We ran PBE on H substituting for O (next to 6 Mg) in LiMg6MnO8 (space group P4/mmm) (1 in 16) (remark: doubtful: it includes the strain energy of another functional's geometry) and found that its ΔE_sub is 5.05 eV.
When Br substituting for Te in InBTeF4 (space group F-43m) (1 in 4) is calculated with revPBE (remark: doubtful: the average over energy may be far from the value at the Fermi level itself, and can even change the other way), the mean density of states in a window of roughly ±0.4 eV centred on E_F is 0.135 states/eV per atom.
When the (100) Ag2GeS3 surface (space group Cmc2_1, no. 36) (11.7 Å thick layer) is calculated with LAK, the ionization potential (IP) is 5.86 eV.
When the (010) Zn2SiO4 surface (space group Pbam, no. 55) (9.4 Å thick layer) is calculated with r2SCAN, the surface energy is 1.11 J/m².
We ran PBEsol on the (001) ZrGe surface (space group Fm-3m, no. 225) (10.8 Å thick layer) and found that its surface energy is 1.06 J/m².
We ran PW91 on Cd8TeSe7 (space group P3m1, no. 156) and found that its CBM effective mass is 0.05 m0.
We ran HSE06@PBE on the (0001) SnO2 surface (space group P3_221, no. 154) (8.5 Å thick layer) and found that its calculated E_g is 3.31 eV. In experiments on bulk SnO2 (tetragonal, P42/mnm), the band gap is 3.6 eV.
We ran PET-OMat-S (machine-learned potential) on In3Ga3AsP4Sb (space group Pm, no. 6) and found that its formation enthalpy is -0.23 eV per atom.